dipalladium silicide [P-62m], Pd-rich by 0.2 at.%
functional: r2SCAN + transition-state theory with r2SCAN vibrations
remark: this method missed its lab check on diffusion in compounds; the vibrations may not be converged with the k-points; a lower path may exist; may not be converged with the cell's size; the crystal distorts easily, so it may depend on the cell; may be far off, as the crystal is nearly unstable
log10 of the net-transport (not tracer) diffusivity of Si in cm²/s at 100 °C (in the basal plane): -34.8
log10 of the net-transport (not tracer) diffusivity of Si in cm²/s at 300 °C (in the basal plane): -24.4
log10 of the net-transport (not tracer) diffusivity of Si in cm²/s at 400 °C (in the basal plane): -21.6
prefactor of the net-transport (not tracer) diffusivity of Si (in the basal plane): 8e-06 cm²/s

cobalt monosilicide [P213], Co-rich by 0.2 at.%
functional: r2SCAN + transition-state theory with r2SCAN vibrations
remark: this method missed its lab check on diffusion in compounds; the vibrations' electronic state is unsure; a lower path may exist
log10 of the net-transport (not tracer) diffusivity of Si in cm²/s at 100 °C: -27.7
log10 of the net-transport (not tracer) diffusivity of Si in cm²/s at 300 °C: -18.9
log10 of the net-transport (not tracer) diffusivity of Si in cm²/s at 400 °C: -16.4
prefactor of the net-transport (not tracer) diffusivity of Si: 0.007 cm²/s

cobalt disilicide [Fm-3m], Si-rich by 0.2 at.%
functional: PBEsol + transition-state theory with r2SCAN vibrations
remark: the same calculation in r2SCAN missed its lab check on diffusion in compounds; the vibrations may not be converged with the k-points; a lower path may exist
log10 of the net-transport (not tracer) diffusivity of Si in cm²/s at 100 °C: -39.1
log10 of the net-transport (not tracer) diffusivity of Si in cm²/s at 300 °C: -27.0
log10 of the net-transport (not tracer) diffusivity of Si in cm²/s at 400 °C: -23.6